Calculated properties

crystal, space group, functional, energy above the hull (EAH) [meV atom⁻¹], cohesive energy [eV/atom], ρ [g/cc], formation energy with SOC [eV/atom]
K3Sc2SbTe6, "C2/m, monoclinic", r2SCAN+rVV10, 1, 3.61, 4.59, -1.185